Calculations on N2H7ZnPO4 in P21/c, No. 14 with r2SCAN+rVV10 yield a mean Bader charge (Zn) of 1.34 e, a mean Bader charge (P) of 3.86 e, a mean Bader charge (O) of -1.53 e, a mean Bader charge (N) of -1.23 e and a mean Bader charge (H) of 0.48 e.